Task: estimate the PBEsol result for TaTiC2 [R-3m].
Answer: atomic volume 10.5 Å^3/atom

Q: What does optB86b-vdW give for a nanosheet of ordered In0.75Ga0.25Se0.75Te0.125S0.125 (remark: doubtful)?
A: The ionization potential is 5.90 eV.

Task: estimate the PBE result for the (001) surface of TiSiO4 [P2/c] (6.7 Å film).
Answer: electron affinity 4.30 eV

Task: estimate the r2SCAN+SOC result for a Nb2CSb MAX phase(11-20) slab (8.3 Å film).
Answer: electronic density of states near the Fermi level (within about 0.2 eV) 0.577 states/eV per atom

Q: What does PBEsol give for a Zr-on-Ti substitution (ZrTi) (site 1 of 4) in ordered TiSi0.5Ge0.5 [P21/m] (1 in 16)?
A: The electronic density of states near the Fermi level (within about 0.4 eV) is 0.448 states/eV per atom.

Q: What does r2SCAN give for a neutral vacancy on the S sublattice (VS) (5-fold site) in covellite CuS (36-atom cell)?
A: The mean radial shift ⟨Δr⟩ of the defect's first neighbours (negative if inward) is -0.470 Å and the largest displacement of a host atom is 0.618 Å.

Task: estimate the PBE result for AlScSb2 [R3m].
Answer: lowest zone-center optical phonon frequency (negative if imaginary) 30.96 cm-1

Q: What does PET-MAD-S 1.6 (machine-learned potential) give for a clinopyroxene MgGeO3(001) slab (10.3 Å film)?
A: The surface energy σ is 1.40 J m-2.

Q: What does revTPSS give for a nanosheet of ordered In0.5Al0.5Se?
A: The hole effective mass (harmonic mean over directions) is 3.098 mₑ.

Q: What does PBE give for a Co2NbScSb2(11-20) slab [R3m] (4.2 Å film)?
A: The surface energy σ is 1.66 J m-2.

Task: estimate the r2SCAN result for Ag3Na2Cl5 [C2/m] (remark: doubtful).
Answer: hole effective mass (harmonic mean over directions) 1.217 mₑ

Task: estimate the PBEsol result for the (11-20) surface of NaAgClBr [R3m] (6.1 Å film).
Answer: calculated electronic band gap 2.48 eV

Task: estimate the PBEsol result for an ordered In0.4Ga0.6As(100) slab [I-4m2] (6.2 Å film).
Answer: electron affinity 4.79 eV

Q: What does PBEsol give for an Ag2Sc(001) slab [I4/mmm] (4.5 Å film)?
A: The electronic density of states near the Fermi level (within about 0.2 eV) is 0.820 states/eV per atom.

Q: What does EAM (force field) give for a L11 CuNi(11-20) slab (7.4 Å film)?
A: The surface energy σ is 1.86 J m-2.

Q: What does PET-MAD-S 1.6 (machine-learned potential) give for the (11-20) surface of Ga2Al2C3 [R-3m] (6.7 Å film)?
A: The surface energy σ is 1.78 J m-2.

Task: estimate the LDA result for a nanosheet of ordered W0.75Mo0.25S1.75Te0.25 [Cm] (2 layers) (remark: doubtful).
Answer: ionization potential 4.90 eV

Task: estimate the PBE result for a fcc Ti(001) slab (6.2 Å film).
Answer: electronic density of states near the Fermi level (within about 0.2 eV) 2.323 states/eV per atom

Q: What does PBE give for the (010) face of sinoite (Si2N2O) (11.0 Å film)?
A: The electron affinity is 3.42 eV.

Q: What does PBE give for the (010) surface of AlTaO4 [Pbcn] (11.4 Å film)?
A: The electron affinity is 3.58 eV.

Q: What does PBEsol give for a Zn-on-Al substitution (ZnAl) in Al2SrSi2 [P-3m1] (1 in 12)?
A: The a-axis lattice constant is 4.166 Å, the c-axis lattice parameter is 7.363 Å, the average distance from the dopant site to its 4 nearest neighbors is 2.536 Å and the relative change in mean atomic volume is -0.117 %.

Q: What does PBEsol give for ordered Si1.5Ge0.5N2O [P1]?
A: The average distance d_avg from Ge to the 4 nearest atoms is 1.812 Å.

Q: What does LDA give for a neutral Mg self-interstitial (Mg_i) in MgPbSeTe [R3m] (28-atom cell, from the pure elements) (remark: doubtful: it includes the strain energy of another functional's geometry)?
A: The formation enthalpy is 0.89 eV.

Q: What does LDA give for a fluorite-type TiH2(111) slab (7.7 Å film) (remark: doubtful: it includes the strain energy of another functional's geometry)?
A: The surface energy σ is 1.85 J m-2.